[r2SCAN+rVV10] α-cristobalite SiO2(101) with a single-silanol density of 4.9 nm⁻², reaction La-O-H* + AlMe3 → La-O-AlMe2* + CH4 (next cycle's ligand exchange; following O-H* + LaCp3 → O-La(C5H5)2* + CpH and then O-La(C5H5)2* + H2O → O-La(C5H5)(OH)* + CpH and then O-La(C5H5)(OH)* + H2O → O-La(OH)2* + CpH; the grafted La is bonded to two O and two OH of the surface), A_cell = 1.63 nm² (remark: not checked against measurements; the starting surface has a lower form): adsorption energy before reaction (negative if bound) = -2.09 eV, reaction energy (from the separated reactants to the separated products) = -1.93 eV, reaction energy (from the separated reactants to the separated products, at the best site found) = -2.17 eV, reaction energy (from the separated reactants to the adsorbed products, before desorption) = -2.06 eV, desorption energy of the gaseous product = 0.12 eV
[rev-vdW-DF2//r2SCAN+rVV10] Ge(100)-(2×1):F with one F per dimer atom, etch step (*Ge)GeF3 + HCl(g) → *GeH + GeClF3(g) (HCl breaking the last Ge-Ge back bond; once the site has reacted with 2 F2), A_cell = 1.28 nm² (remark: not checked against measurements): adsorption energy before reaction (negative if bound) = -0.36 eV, reaction energy (from the separated reactants to the separated products, at the best site found) = 0.24 eV
[HSE06-D3(BJ)//r2SCAN+rVV10 with a CCSD(T) cluster correction] a-Si3N4 with 4.3 NH2/nm² and 4.3 NH/nm², etch step (*N)3Si(NH2) + HF(g) → (*N)3SiF + NH3(g) (HF replacing NH2, with a neighbouring group of the surface as the proton's relay), at the Si atom initially coordinated to four N atoms at 1.72, 1.75, 1.77 and 1.77 Å, breaking the 1.72 Å bond, 1.16 nm² supercell (remark: not checked against measurements; one patch of a glass that a learned potential made; one site of one small amorphous model; the surface is metastable, as it has a lower form): adsorption energy before reaction (negative if bound) = -0.83 eV
[rev-vdW-DF2//r2SCAN+rVV10] Si(110), with one H on each top Si atom, etch step (*Si)(*SiH)2Si• + HCl(g) → (*Si)(*SiH)2SiCl + H(g) (the dangling bond taking Cl from HCl), 1.25 nm² cell (remark: not checked against measurements): adsorption energy before reaction (negative if bound) = -0.25 eV, reaction energy (from the separated reactants to the separated products) = 0.43 eV
[r2SCAN+rVV10] hydroxylated α-Al2O3 (0001) with a bridging OH density of 15.3 nm⁻², reaction O-H* + TaF5 → O-TaF4* + HF (first ligand exchange), A_cell = 1.37 nm² (remark: not checked against measurements; includes a rearrangement of the surface): adsorption energy before reaction (negative if bound) = -2.03 eV
[RPBE//r2SCAN+rVV10] otherwise H-covered Ge(001)-2×1, reaction GeCl4(g) → GeCl3* + Cl* (dissociative adsorption; GeCl3 goes to the Ge atom and Cl to the Sn atom) at the two atoms of one dimer (bare Ge and bare Sn), 2.56 nm² cell (remark: not checked against measurements): adsorption energy before reaction (negative if bound) = 0.31 eV, reaction energy (from the separated reactants to the product, at the best site found) = -1.19 eV
[RPBE//r2SCAN+rVV10] GaP (110) surface, no adsorbates, etch step CHF3(g) → CHF2 (on 1 P) + F (on 1 Ga) (CHF3 breaking its C-F bond), 1.25 nm² slab cell (remark: not checked against measurements): adsorption energy before reaction (negative if bound) = 0.12 eV, reaction energy (from the separated reactants to the product) = -0.31 eV
[r2SCAN+rVV10] amorphous AlF3, ligand transfer F* + AlH(CH3)2 → H* + AlF(CH3)2, which hands H to a top Al atom (originally bonded to 5 F), 1.39 nm² cell (remark: not checked against measurements; one site of one small amorphous model): adsorption energy before reaction (negative if bound) = -2.00 eV, reaction energy (from the separated reactants to the separated products) = -0.14 eV, reaction energy (from the separated reactants to the adsorbed products, before desorption) = -1.46 eV, desorption energy of the gaseous product = 1.32 eV
[RPBE//r2SCAN+rVV10] bare (110)-oriented InAs substrate, etch step *InCl + HCl(g) → *InCl-Cl + H (on 1 As), where Cl is shared with In (HCl splitting its H-Cl bond; once the site has reacted with 1 HCl), A_cell = 1.57 nm² (remark: not checked against measurements): adsorption energy before reaction (negative if bound) = -0.20 eV, reaction energy (from the separated reactants to the product) = -0.15 eV